{"formula": "La4SbSe2S", "sg": "Fmmm", "xc": "vdW-DF2", "remark": "doubtful: it includes the strain energy of another functional's geometry", "energy of mixing from La4SbSe3 and La4SbS3 in the Pmmm structure [meV/atom]": 7.661}